Simulation summary

At the HSE06 level, HfMgSb in P4/nmm shows a density of states within about 0.2 eV of the Fermi level of 0.227 states/eV per atom, a shear modulus (Hill average) of 45.79 GPa, a Young's modulus (Hill average) of 115.0 GPa, an elastic constant C11 of 126.3 GPa, an elastic constant C12 of 58.91 GPa and an elastic constant C13 of 43.64 GPa.

According to r2SCAN+SOC, Ta2V4N3 in C2/m has a theoretical band gap of 0.00 eV.

At the r²SCAN level, Al2BaSe4 in I4/m shows a volume of 28.8 Å³ per atom.

According to PET-OMat-S (machine-learned potential), Cu2SiTe2S in Cm has a volume of 23.3 Å³ per atom.